Simulation summary

CHCHCCHCHCHCCO adsorbed on the Rh(100) surface by rev-vdW-DF2 (remark: this method missed its lab check) → ΔE_f (vs. CH4(g), H2O(g), H2(g)) 6.98 eV
hydroxyl-covered (0001) face of alpha-Al2O3 bearing 15.3 bridged OH groups per square nanometre, surface O atom (bonded to 2 Al, and to Si of the adsorbate; level with the adsorbate-free surface's top heavy atom; one of 2 alike) beside the adsorbed product of the step O-H* + O-SiH3* → (O)2SiH2* + H2 (earlier: SiH3(NiPr2) binds at O-H and loses NiPr2 as HNiPr2), coverage 0.73 per nm² by r2SCAN+rVV10 (remark: the product may have lower forms) → length of the shortest oxygen–aluminum bond 1.83 angstrom, length of the longest oxygen–aluminum bond 2.00 angstrom, surface–adsorbate O–Si bond length 1.63 angstrom
titanium aluminide in P4/mmm, L10 structure, in hydrostatic tension by RPBE → hydrostatic tensile stress at a mean linear strain of 12% 18.3 GPa, hydrostatic tensile stress at a mean linear strain of 14% 18.8 GPa, hydrostatic tensile stress at a mean linear strain of 16% 19.0 GPa, hydrostatic tensile stress at a mean linear strain of 18% 18.9 GPa, hydrostatic tensile stress at a mean linear strain of 20% 18.5 GPa
otherwise clean (10-10)-oriented GaN surface, reaction SiH2Cl2(g) + NH2* → NH(SiH2Cl)* + HCl(g) (exchange with a surface group; the two bonds swap partners) at a surface Ga atom, a neighbouring N bears H, 1.32 nm² cell by transition-state theory on HSE06-D3(BJ)//r2SCAN+rVV10 (remark: not checked against measurements; a barrierless path may exist; a lower path may exist; the products lie above the transition state) → log10 of the rate constant in s⁻¹ from an intermediate at 700 °C 6.3, log10 of the rate constant in s⁻¹ from an intermediate at 900 °C 7.7, log10 of the rate constant in s⁻¹ from an intermediate at 1100 °C 8.7
SiMe3(NMe2) adsorbed on Cu(100), with half a layer of Cl in fourfold hollows (c(2×2)), coverage 0.99 per nm², intact by r2SCAN+rVV10 → distortion energy of the surface on adsorption 0.00 eV, E(adsorbate in adsorbed geometry) − E(relaxed free adsorbate) 0.02 eV, interaction energy of adsorbate and substrate frozen in their adsorbed geometries -0.59 eV, non-local van der Waals contribution to the adsorption energy -0.43 eV
hydroxylated bixbyite Y2O3(111), with 3.1 bridging OH per nm², O atom (in C5HF6O2; bonded to C, and to Y of the surface; one of 2 alike) of reacted hexafluoroacetylacetone (enol) (split into C5HF6O2 (on Y) and H (on O)), coverage 0.52 per nm² by r2SCAN on r2SCAN+rVV10 geometries (remark: other products may be lower; less sure, as electrons probably drifted into a level that the hole pulls down) → O Bader charge (core-hole state, incl. hole charge) -0.73 e, gain in QTAIM electron population of the adsorbate due to the core hole (exaggerates the charge transfer) 0.18
AuSn in P63/mmc, NiAs-type structure, in tension along [0001], other stresses relaxed by r2SCAN (remark: this method missed its lab check) → ideal strength in tension (first peak of the true stress vs. strain curve) 3.97 GPa, ideal strength normalized by Young's modulus 0.035
H-covered (000-1) surface of InN, reaction Al(CH3)3(g) + H* → Al(CH3)2* + CH4(g) (exchange with a surface group; the molecule's C atom bonds to the surface group's H atom, and the rest of the molecule stays on the surface) at a surface N atom, H on three top atoms in four, 1.30 nm² cell by transition-state theory on rev-vdW-DF2//r2SCAN+rVV10 (remark: not checked against measurements) → log10 of the rate in s⁻¹ per unoccupied site for gas-phase reactant at 1 Torr crossing the barrier at 550 °C 4.3, log10 of the rate in s⁻¹ per unoccupied site for gas-phase reactant at 1 Torr crossing the barrier at 700 °C 3.7, log10 of the rate coefficient in s⁻¹ for crossing the barrier out of the adsorbed state at 400 °C 4.2, log10 of the rate coefficient in s⁻¹ for crossing the barrier out of the adsorbed state at 550 °C 6.0, log10 of the rate coefficient in s⁻¹ for crossing the barrier out of the adsorbed state at 700 °C 7.3
(2×1)-reconstructed Ge(100) surface with one Ge–OH and one Ge–H per dimer, all Ge–OH on the same side of the row, Zr atom (in Cl3Zr; bonded to 3 Cl, and to 2 O of the surface) of the adsorbed product of the step O-H* + ZrCl4 → O-ZrCl3* + HCl, coverage 0.78 per nm² by r2SCAN ΔSCF on r2SCAN+rVV10 geometries (remark: not checked against measurements; the product may have lower forms; less sure, as electrons probably drifted into a level that the hole pulls down; less sure for a transition metal in a compound) → Zr 3d5/2 BE shift from Zr with 4 bonded Cl neighbors in ZrCl4 vapor -2.87 eV, final-state relaxation contribution to the Zr 3d5/2 chemical shift from zirconium bonded to 4 chlorine atoms in the free ZrCl4 molecule -1.63 eV
amorphous In-Zn mixed oxide with a molar In-to-Zn ratio of 1:1, In atom (bonded to 5 O; to 6 O without the defect; 2.22 Å from the defect) at an O vacancy (charge +2; the missing O was bonded to 2 In and 2 Zn; nearest metals In at 2.1 Å, In at 2.2 Å, Zn at 2.4 Å, Zn at 2.7 Å and Zn at 3.3 Å) by LAK on r2SCAN geometries (remark: such values missed their lab check, which had only other elements; a learned potential made the glass) → ¹¹⁵In quadrupolar coupling constant C_Q 209 MHz
C dangling bond (backed by three Si, a C adatom on the hollow site) with added H near the interface of SiO2 on the polar faces of 4H-SiC (model 3), 0.4 Å into the amorphous SiO2 from interface 1, the Si face, (0001), of 4H-SiC against SiO2 by HISS (remark: one site in one model; shallow levels aren't counted; a lower structure may be missing) → thermodynamically stable charge state over the entire 4H-SiC band gap 0.00 e
amorphous La2Hf2O7, reaction La-O + HF → La-F + H-O of one molecule with one La-O bond, at one 2.39 Å bond picked for a low transition state, with the attacked La bonded to 8 O, and the leaving O to 1 Hf and 2 La at angles of 100° and 115° to the bond by r2SCAN+rVV10 (remark: this method missed its lab check on reaction energies; a learned potential made the glass; other bonds change too; the search is unsure in glasses with a metal; the molecule falls apart with no barrier; the attacked bond doesn't fully break; the energy may include a settling of the glass) → G(products) − G(reactants) at 25 °C with each gas at 1 bar -1.02 eV, G(products) − G(reactants) at 400 °C with each gas at 1 bar -0.53 eV, G(products) − G(reactants) at 900 °C with each gas at 1 bar 0.10 eV
amorphous In-Ga-Zn oxide (In:Ga:Zn = 2:3:1), Ga atom (bonded to 6 O; 2.51 Å from the defect) at interstitial H (charge -1; as a hydroxyl; nearest metals Ga at 2.4 Å, Ga at 2.5 Å, In at 2.6 Å, Ga at 2.7 Å and In at 2.9 Å) by r2SCAN (remark: not checked against measurements; a learned potential made the glass; it may ionize in a larger cell; metals trap two of the electrons, and in HSE06 such forms are almost never as stable as charge +1; without the cell's charged background, about 0.2 eV higher per unit of positive charge; with the core hole its sign may differ) → Ga 1s binding energy shift without final-state effects, relative to the Ga average in the defect-free film -0.13 eV, ΔE_B(Ga 1s, initial state) with respect to the same site in the defect-free cell 0.20 eV
SiBrI2(a) → SiI2(a) + Br(a) on the Si-terminated (110) face of Mo5Si3 by harmonic transition-state theory on RPBE//rev-vdW-DF2 (remark: further bonds break past the saddle) → decadic logarithm of the forward rate coefficient in s⁻¹ at 200 °C 11.4, decadic logarithm of the forward rate coefficient in s⁻¹ at 300 °C 11.7, decadic logarithm of the forward rate coefficient in s⁻¹ at 400 °C 11.8, common logarithm of the rate constant of the back reaction in s⁻¹ per site, at 300 °C and unit coverages 1.4
SiCl3F on the Co/Si-terminated (110) surface of CoSi2 by rev-vdW-DF2 → change in zero-point energy upon adsorption 0.02 eV, net Bader charge of the adsorbate -0.03 e, adsorption-induced work function change at a coverage of one adsorbate per 1.21 nm² -0.07 eV, highest harmonic vibrational frequency of the adsorbate 900 cm⁻¹
amorphous In-Ga-Zn oxide (In:Ga:Zn = 3:2:1), O atom (neighbours Ga at 1.82 Å (which has 4 O), In at 2.15 Å (6 O), In at 2.36 Å (6 O)), defect-free, quenched sample 7, 1 eV broadening, energy scale calibrated to ZnO's measured peak by r2SCAN with half a core hole (remark: not checked against measurements; a learned potential made the glass) → oxygen K-edge photoabsorption cross section at peak 1 of 4 1.24 Mb, peak absorption cross section at the oxygen K edge (2nd peak out of 4) 0.82 Mb, maximum cross-section of the 3rd of 4 peaks in the O K-edge absorption spectrum 0.74 Mb, oxygen K-edge X-ray absorption cross section at peak 4 of 4 0.46 Mb